* LaCa2P2 (P-3m1, #164): optB86b-vdW cell volume per atom 31.2 Å3/atom
* Zn2(HCO2)3(OH) (P1): DFT (r2SCAN) magnetic moment per atom 0.00 μ_B/atom
* SbSO4Cl (P-1, #2): r2SCAN+rVV10 ΔH_f -1.35 eV atom⁻¹
* Nb4Zr (I4/mmm, #139): DFT (r2SCAN) cell volume per atom 19.0 Å3/atom
* AuZnAgI4 (I-4, #82): DFT (r2SCAN) calculated E_g 1.99 eV
* LiCu5BeBF16 (P1, #1): hybrid DFT (HSE06) calculated E_g 4.08 eV
* Pd4S (P-421c, #114): r2SCAN+rVV10 cell volume per atom 14.7 Å3/atom
* Zr4Nb5WAl2 (Amm2): a calculation of the electrons' pair interaction (RPA screening on LDA's bands) electron-electron repulsion parameter μ 0.55